An O atom (bonded to 1 In and 2 Ga at 1.80 to 2.15 Å) in glassy InGaZnO₄ (sample 6, generated by quenching, no defect introduced) was studied in r²SCAN (remark: such values missed their lab check; a learned potential made the glass), where its quadrupole coupling C_Q of ¹⁷O equals 4.33 MHz and its field-gradient asymmetry η equals 0.56.
Within LAK on r2SCAN geometries, an O atom (bonded to 2 Ga and 1 Zn; 3.02 Å from the defect) at an O vacancy (charge +2; the missing O was bonded to 2 Ga and 2 Zn; nearest metals Ga at 2.2 Å, Ga at 2.4 Å, Zn at 2.5 Å, Zn at 2.7 Å and Ga at 3.0 Å) in a-Ga-Zn-O (cation ratio Ga:Zn = 5:1) (remark: such values missed their lab check; a learned potential made the glass; includes a lasting rearrangement of the glass) is found to have a quadrupole coupling C_Q of ¹⁷O of 5.04 MHz.
Within r²SCAN, an O atom (bonded to 1 In, 1 Ga and 1 Zn; 2.81 Å from the defect) at an O vacancy (charge +2; the missing O was bonded to 2 In, 1 Ga and 1 Zn; nearest metals Zn at 2.0 Å, Ga at 2.4 Å, In at 2.4 Å, In at 2.4 Å and Zn at 3.2 Å) in amorphous oxide with a metal composition of In:Ga:Zn = 2:1:2 (remark: such values missed their lab check; a learned potential made the glass; includes a lasting rearrangement of the glass) is found to have a quadrupole coupling C_Q of ¹⁷O of 3.63 MHz and a field-gradient asymmetry η of 0.24.
Within r²SCAN, an O atom (bonded to 3 In and 1 Zn; 3.08 Å from the defect) at interstitial H (charge +1; as a hydroxyl; nearest metals Ga at 2.4 Å, In at 2.6 Å, Zn at 2.6 Å, Ga at 2.8 Å and In at 3.1 Å) in amorphous oxide with a metal composition of In:Ga:Zn = 3:2:1 (remark: such values missed their lab check; a learned potential made the glass) is found to have a quadrupole coupling C_Q of ¹⁷O of 3.78 MHz and a field-gradient asymmetry η of 0.29.